Calculated properties

TlAlI4 in P21/c, monoclinic, tellurium incorporated on the iodine sublattice (site 1 of 4), sublattice concentration 1/16; LAK; calculated maximum bandgap in the neighbourhood of the Fermi energy: 1.732 eV; calculated occupied-unoccupied gap: 1.482 eV
Ge2HfTiO6 in R3m, (11-20) surface, 11.2 Å film; HSE; mean nearest-neighbour (NN) spacing: 1.839 angstrom; vertical distance between the film's topmost and bottommost nuclei: 13.87 angstrom; minimum interatomic distance: 1.723 angstrom
Heusler ScPd2Al(110) surface, 8.9 Å thick film; GGA-PBEsol (remark: doubtful); mean density of states in a window of roughly ±0.2 eV centred on EF: 0.578 states/eV per atom
TaNbMo6 in P4/mmm, neutral Ta-on-Nb antisite, 32-atom cell; HSE; mean density of states in a window of roughly ±0.4 eV centred on EF: 0.406 states/eV per atom
RuIr2Cu2Al4 in C2, monoclinic, manganese incorporated on the ruthenium sublattice, sublattice concentration 1/4; BLYP (remark: doubtful: it includes the strain energy of another functional's geometry); substitution energy: -0.73 eV
Zr4Pd4SnGeSi2 in Pm, monoclinic; r2SCAN0; V/N: 19.2 Å³ per atom
YPtSi2 in P21/m, monoclinic, neutral antisite platinum on the silicon sublattice (3-fold site), supercell of 32 atoms; HSE; mean density of states in a window of roughly ±0.4 eV centred on EF: 0.272 states/eV per atom
Au2Cu(10-10) surface in P-62m, hexagonal, 19.5 Å thick film; HSE; WF: 4.78 eV
RuFe2Al3 in P4/mmm, tetragonal; PBEsol+SOC; mean density of states in a window of roughly ±0.4 eV centred on EF: 0.884 states/eV per atom; largest atomic spin magnetic moment: 1.507 μ_B; maximum absolute m_orb over all atomic sites: 0.040 μ_B
LaVNiP2(100) surface in I-4m2, tetragonal, 7.6 Å thick film; vdW-DF; mean density of states in a window of roughly ±0.2 eV centred on EF: 0.557 states/eV per atom; spin polarisation in the vicinity of the Fermi level: 41.63 %; largest atomic spin magnetic moment: 2.153 μ_B
HfZr3In4N8 in I4mm; PET-MAD-S 1.6 (machine-learned potential); G_Hill: 121.3 GPa; aggregate Young's modulus Y (VRH): 301.9 GPa; highest phonon frequency at q = 0 for the cell used in the calculation: 504.6 1/cm; HfInN2–ZrInN2 mixing energy (P4/nmm endmembers as reference): -1.888 meV/atom; Poisson's ratio (Hill): 0.244; speed of sound (longitudinal, polycrystalline): 6.470 km/s
perovskite LaNiO3 in R-3c, rhombohedral, calcium incorporated on the lanthanum sublattice, sublattice concentration 1/8; r²SCAN (remark: doubtful); substitution energy: 2.94 eV
Y3AuAl3Ge2 in P-62m, hexagonal; GGA-PBEsol; ΔHf: -0.79 eV/atom
Bi3InSe6 in Cm, monoclinic, silicon incorporated on the bismuth sublattice (site 2 of 3), sublattice concentration 1/9; rVV10; unit-cell edge length a: 7.189 angstrom; b lattice parameter: 4.162 angstrom; c-axis lattice parameter: 19.31 angstrom; ⟨dNN⟩ (dopant site, 6-fold coordination): 2.856 angstrom; change in average atomic volume: -1.292 %
Ba2MoW5Se6 in Pm, monoclinic; vdW-DF-cx (remark: doubtful: it includes the strain energy of another functional's geometry); BaMo3Se3–BaW3Se3 mixing energy (P63/m endmembers as reference): -0.912 meV/atom
Cu4InGaAl2S8 in Amm2, orthorhombic; HLE16; harmonic mean of the directional hole effective masses: 0.848 m₀; 50th-percentile optical transition energy: 6.948 eV
Ga3AlAs4 in P3m1, trigonal, neutral gallium-site vacancy (site 1 of 6), 48-atom supercell, referenced to the pure elements; PET-OMat-S+D3(BJ) (machine-learned potential); E_form: 3.10 eV
MgZnS2 in Cm, monoclinic; LDA; harmonic mean of the directional hole effective masses: 0.491 m₀
Hf2Co2In(100) surface in P4/mbm, tetragonal, 10.6 Å thick film; r2SCAN+rVV10; mean density of states in a window of roughly ±0.2 eV centred on EF: 0.632 states/eV per atom
ScZr2Zn6(10-10) surface in P6/mmm, hexagonal, 12.8 Å thick film; HSE; calculated bandgap: 0.00 eV
BaAu2(110) surface in I41/amd, tetragonal, 6.3 Å thick film; r²SCAN; mean nearest-neighbour (NN) spacing: 2.921 angstrom; vertical distance between the film's topmost and bottommost nuclei: 4.342 angstrom; minimum interatomic distance: 2.734 angstrom
Sn2SSe3 in Cm, sheet, 1 layer; HSE06+D3; mean nearest-neighbour (NN) spacing: 2.635 angstrom; vertical distance between the top and bottom atoms: 3.163 angstrom; unit-cell edge length a: 3.772 angstrom; b lattice parameter: 6.522 angstrom
Cs2TiF4Cl2(010) surface in C2/m, monoclinic, 3.4 Å thick film; HSE; ionization potential (IP): 7.88 eV
Ca3Ag2Zn(100) surface in Cmmm, orthorhombic, 5.1 Å thick film; r²SCAN; calculated bandgap: 0.00 eV